tetragonal ordered Lu₄FeIn₀.₅Ga₂.₅ (space group I4/mmm) by r²SCAN+rVV10 → density of states within about 0.4 eV of the Fermi energy 0.393 states/eV per atom
hexagonal Ti₃VC₂P₂ (space group P6̄m2), P6̄m2-ordered, unlike-pair fraction 15% by PBEsol → density of states within about 0.4 eV of the Fermi energy 0.447 states/eV per atom, ΔE relative to the P3m1 configuration 4.718 meV per atom
orthorhombic WMoC (space group Pca2₁), -0.8% axial strain in the [001] direction by vdW-DF2 → density of states within about 0.4 eV of the Fermi energy 0.548 states/eV per atom
Np2Te5 (space group P42/nmc), +1.5% uniaxial strain along [110], other dimensions held by PBEsol → density of states within about 0.4 eV of the Fermi energy 1.980 states/eV per atom, spin polarization around the Fermi energy 86.91 %, E_strain 1.650 meV per atom, uniaxial tensile stress (negative in compression) 1.389 GPa
Sr3CuRuO6 (space group C2/c) by PBEsol → density of states within about 0.4 eV of the Fermi energy 0.401 states/eV per atom, spin polarization around the Fermi energy -20.00 %
monoclinic Ag₄SeF₂ (space group P2₁/m) by r2SCAN → density of states within about 0.4 eV of the Fermi energy 0.192 states/eV per atom, total energy with respect to the I4/mmm structure -100.5 meV per atom
monoclinic ScBi₃V₂O₉ (space group C2/m) by HSE06 → density of states within about 0.4 eV of the Fermi energy 0.152 states/eV per atom, spin polarization around the Fermi energy 59.19 %, largest local magnetic moment (spin contribution) 1.065 μB
UTcC2 (space group Pnma), +1.5% shear strain between [001] and [100] by HSE06 → density of states within about 0.4 eV of the Fermi energy 0.657 states/eV per atom, E_strain 0.735 meV per atom, shear stress component 1.171 GPa
Y3Pd2Al7 (space group R-3m) by vdW-DF2 → density of states within about 0.4 eV of the Fermi energy 0.509 states/eV per atom
cubic LuB₁₂ (space group Fm3̄m) by LDA → density of states within about 0.4 eV of the Fermi energy 0.073 states/eV per atom
tetragonal LaNi₂C₄ (space group I4₁/amd) by HSE06 → density of states within about 0.4 eV of the Fermi energy 0.221 states/eV per atom
MgAu4Sb2 (space group P42/mnm) by PBEsol+D3 → density of states within about 0.4 eV of the Fermi energy 0.290 states/eV per atom
ZrNbSn2Te8 (space group Pm) by rev-vdW-DF2 (remark: doubtful: the average over energy may be far from the value at the Fermi level itself, and can even change the other way) → density of states within about 0.4 eV of the Fermi energy 0.520 states/eV per atom
MnFe8Ru3Pd4 (space group P4mm) by PBEsol+SOC (remark: doubtful) → density of states within about 0.4 eV of the Fermi energy 1.091 states/eV per atom, largest local magnetic moment (spin contribution) 2.811 μB, magnitude of the largest atomic orbital magnetic moment 0.069 μB
V2CrIr9 (space group P4/mmm) by TASK → density of states within about 0.4 eV of the Fermi energy 0.667 states/eV per atom, spin polarization around the Fermi energy 31.23 %, largest local magnetic moment (spin contribution) 3.109 μB
orthorhombic Cu₃Mo₁₃ (space group Amm2), [100]–[001] shear strain: +0.75% by HSE06 → density of states within about 0.4 eV of the Fermi energy 0.584 states/eV per atom
trigonal Hf₂Zr₂NbS₁₀ (space group P3m1) by r²SCAN+rVV10 → density of states within about 0.4 eV of the Fermi energy 0.202 states/eV per atom
triclinic Sr₄Ca₄Mg₃Ag (space group P1), pressure: 4 GPa by r2SCAN (remark: doubtful: the cells may differ in a second way, such as a distortion that only some of them made, so their differences needn't come from the stated change) → density of states within about 0.4 eV of the Fermi energy 0.859 states/eV per atom
orthorhombic Ti₃Rh₅Al₄ (space group Pmm2), at the lattice parameters of Ti₃Co₅Al₄ by r2SCAN → density of states within about 0.4 eV of the Fermi energy 0.493 states/eV per atom
orthorhombic ZrSi₆C₃Ge₄ (space group Imm2) by r2SCAN → density of states within about 0.4 eV of the Fermi energy 0.245 states/eV per atom
orthorhombic HfPt₆Al (space group Amm2) by OFR2 → density of states within about 0.4 eV of the Fermi energy 0.468 states/eV per atom
orthorhombic Au₃InSb₂ (space group Cmcm), under uniaxial strain of +2% in the [100] direction, other dimensions fixed by r2SCAN → density of states within about 0.4 eV of the Fermi energy 0.360 states/eV per atom, E_strain 2.863 meV per atom, uniaxial tensile stress (negative in compression) 1.956 GPa
orthorhombic Hf₂RuPt (space group Pmmm) by r2SCAN → density of states within about 0.4 eV of the Fermi energy 0.711 states/eV per atom
trigonal Pt₂PdMn₃ (space group P3m1), ferromagnetic configuration by HSE06 → density of states within about 0.4 eV of the Fermi energy 0.408 states/eV per atom, spin polarization around the Fermi energy -32.19 %, largest local magnetic moment (spin contribution) 4.370 μB
rhombohedral PbSi₇C₃Ge₅ (space group R3m), pressure: 12 GPa by HSE12 → density of states within about 0.4 eV of the Fermi energy 0.055 states/eV per atom
hexagonal La₃MnSb₅ (space group P6₃/mcm) by r2SCAN → density of states within about 0.4 eV of the Fermi energy 0.436 states/eV per atom, spin polarization around the Fermi energy 28.50 %, largest local magnetic moment (spin contribution) 3.776 μB
Ca7Bi3O2 (space group I4/mmm), on the lattice of Sr7Bi3O2 by r2SCAN → density of states within about 0.4 eV of the Fermi energy 0.492 states/eV per atom, polycrystalline shear modulus in the Voigt-Reuss-Hill approximation 13.65 GPa, Hill Young's modulus EH 32.33 GPa, elastic stiffness coefficient c11 33.78 GPa, elastic stiffness coefficient c12 10.82 GPa, elastic stiffness coefficient c13 12.06 GPa
trigonal BaLuP₂O₈ (space group P3̄m1), (0001) biaxial strain, ε∥ = +2%, ε⊥ = 0 by HSE06 → density of states within about 0.4 eV of the Fermi energy 0.701 states/eV per atom, E_strain 6.866 meV per atom, average in-plane normal stress (+ tensile, − compressive) 3.261 GPa
orthorhombic TiBi₂ (space group Pnma), at the lattice parameters of HfBi₂ by r2SCAN → density of states within about 0.4 eV of the Fermi energy 0.647 states/eV per atom
ZrTa3C2 (space group C2/m) by rev-vdW-DF2 → density of states within about 0.4 eV of the Fermi energy 0.519 states/eV per atom
Zr3TiSb4 (space group P-6m2), P-6m2 order with 50% unlike pairs by mBEEF → density of states within about 0.4 eV of the Fermi energy 0.559 states/eV per atom
orthorhombic La₃Rh₄Ge₄ (space group Immm), +3% (001) biaxial strain by SCAN+rVV10 → density of states within about 0.4 eV of the Fermi energy 0.614 states/eV per atom